Computed values

PBEsol predicts that vanadium replacing chromium (4-fold site) in MgCr5Se8 (I-4m2, no. 119) (1 in 10) (remark: doubtful: the average over energy may be far from the value at the Fermi level itself, and can even change the other way) has an average DOS within approximately ±0.4 eV of the Fermi level of 0.319 states/eV per atom and a spin polarisation near the Fermi level of 94.88 %. TASK gives YNi2GeP (I4mm, no. 107) an average DOS within approximately ±0.4 eV of the Fermi level of 0.470 states/eV per atom. GAM predicts that a Mn_Si center in NiSi2 (Fm-3m, no. 225) (1 in 16) has an average DOS within approximately ±0.4 eV of the Fermi level of 0.251 states/eV per atom, a spin polarisation near the Fermi level of -2.83 %, a net spin magnetisation per cell of 4.185 Bohr magnetons and a largest local spin magnetic moment μ_spin of 3.665 Bohr magnetons. r2SCAN predicts that a Gd_Ti center in CaTi2O4 (Cmcm, no. 63) (1 in 12) has an average DOS within approximately ±0.4 eV of the Fermi level of 0.341 states/eV per atom, a spin polarisation near the Fermi level of 16.68 %, a net spin magnetisation per cell of 8.518 Bohr magnetons and a largest local spin magnetic moment μ_spin of 6.728 Bohr magnetons. PBEsol gives a neutral Ni vacancy (next to 2 Fe, 8 Ni and 2 Zn) in FeNi6Zn (P4/mmm) (32-atom cell) an average DOS within approximately ±0.4 eV of the Fermi level of 0.973 states/eV per atom, a spin polarisation near the Fermi level of -36.79 %, a net spin magnetisation per cell of 21.53 Bohr magnetons and a largest local spin magnetic moment μ_spin of 2.801 Bohr magnetons. r2SCAN predicts that Ag5SnSe6 (C2/m) has an average DOS within approximately ±0.4 eV of the Fermi level of 0.402 states/eV per atom. GFN1-xTB (tight binding) gives a V_S^{0} center (next to 1 Nb and 2 Zr) in Zr3NbS8 (R-3m, no. 166) (24-atom cell) (remark: doubtful: the cell, or its vacuum, may be too small for this result) an average DOS within approximately ±0.4 eV of the Fermi level of 0.797 states/eV per atom. HSE06 predicts that a V_Pt^{0} center (next to 12 Pt) in Pt4Ag (R-3m, no. 166) (35-atom cell) has an average DOS within approximately ±0.4 eV of the Fermi level of 0.789 states/eV per atom.